- amorphous InGaZnO4 of low density (5.24 g/cm³), O atom (bonded to 3 In and 1 Zn at 2.08 to 2.27 Å), defect-free, quenched sample 6: r²SCAN with semicore states (remark: such values missed their lab check; a learned potential made the glass) C_Q (e²qQ/h) of ¹⁷O -2.20 MHz
- gas-phase reaction Se(NMe2)2 → SeH(NMe2) + MeN=CH2: ωB97M(2)//PBE0-D3(BJ) (remark: not checked against measurements) 298 K reaction enthalpy 56.7 kJ mol⁻¹